Calculated properties

We ran r2SCAN on a praseodymium monosilicide(010) slab in Pnma and found that its surface energy is 1.00 J/m².
When an ordered Hf0.5Zr2.5Si2(210) slab in P4/m is calculated with r2SCAN, the surface energy is 2.28 J/m².
We ran r2SCAN on an orthorhombic dimolybdenum carbide(110) slab and found that its surface energy is 2.99 J/m².
We ran r2SCAN on a Ga31TlO48(1-11) slab in P1 and found that its surface energy is 1.29 J/m².
We ran r2SCAN on the (102) surface of B2AsP in I-42d and found that its surface energy is 1.83 J/m².
We ran r2SCAN+rVV10 on a Bi3Te2Se2(101) slab in C2/m and found that its surface energy is 0.35 J/m².
We ran r2SCAN on the (100) surface of Ti3Nb13 in Pm-3m and found that its surface energy is 2.20 J/m².
When a PtNi7(110) slab in Fm-3m is calculated with r2SCAN, the surface energy is 2.37 J/m².
We ran r2SCAN on an In2ZnGeN4(102) slab in I-42m and found that its surface energy is 1.67 J/m².
We ran r2SCAN on an ordered Sn0.5Ge0.5O2(11-1) slab in P21/c and found that its surface energy is 1.13 J/m².
When a NiMg6O8(100) slab in Fm-3m (spin polarisation off) is calculated with r2SCAN+U, the surface energy is 1.18 J/m².
We ran r2SCAN+rVV10 on the (001) surface of ScHf3S6 in C2/m and found that its surface energy is 0.92 J/m².